Calculated properties

[r2SCAN] CaF2-type NiSi2, Ni-site vanadium (remark: not checked against measurements): trace of the relaxation volume tensor = 5.1 Å^3, local magnetic moment on the solute atom = 1.1 μB, difference in total spin moment between the defective and perfect supercells, M(defect) − M(perfect) = 1.6 μB, slope of the defect formation energy versus biaxial strain in the (001) plane (tensile positive) = -32 meV/%, formation energy change per unit tensile strain under [100] uniaxial stress = -9 meV/%
[r2SCAN] bixbyite In2O3, Se_O defect, charge-state-specific ground-state geometry (remark: not checked against measurements): relaxation volume of the defect with charge 0 = 18.0 Å^3, min. slope of formation energy vs. (001) biaxial tensile strain across orientational variants of the defect, charge 0 = -222 meV/%, biaxial strain coefficient of the defect formation energy ((001) plane, tensile positive), highest value over all orientations, charge state 0 = -142 meV/%, minimum ∂E_form/∂ε over orientations, uniaxial tension along [110] with lateral relaxation, charge state 0 = -130 meV/%, dE_f/dε for uniaxial stress ∥ [110] (ε > 0 in tension, q = 0, max. over orientations) = -11 meV/%
[r2SCAN] CuAl (C2/m, monoclinic), Cu_Al defect, Al sublattice 4i, first neighbor Cu, first-neighbor distance 2.43 Å, cell choice β = 125°: ΔV_rel, 240-site supercell = -3.0 Å^3, nearest defect atom–Cu distance = 2.46 Å, off-center displacement of the Cu defect atom = 0.08 Å, QTAIM charge of the Cu defect atom = -0.26 e
[HSE06] rhombohedral LaAlO3 (R-3c), interstitial H, in its lowest form at each charge (remark: rough, as the host's stress is far from linear; not checked against measurements): relaxation volume in charge state -1 with the Fermi level at the valence band maximum = 6.3 Å^3, relaxation volume for q = -1, EF at the CBM = 7.8 Å^3, ∂E^f/∂ε_biax, (001) plane, tensile ε > 0, q = -1, EF = VBM = -44 meV/%, dE_f/dε for uniaxial stress ∥ [100] (ε > 0 in tension, q = -1, EF = E_VBM, min. over orientations) = -158 meV/%, upper limit over orientations of the formation energy vs. tensile strain slope, uniaxial stress along [100], charge -1, Fermi energy at the valence band edge = 75 meV/%